Simulation summary

1. galena (PbS) (space group Fm-3m), O on S's site: r²SCAN+rVV10 Bader charge of the O atom (defect charge 0) -1.23 e